Nb3InN4 (Pm-3m)
functional: PET-OMAD-S (machine-learned potential)
remark: doubtful: the cell and its end members may not have kept one structure
mixing energy relative to InN and NbN in the Fm-3m structure: 192.8 meV atom⁻¹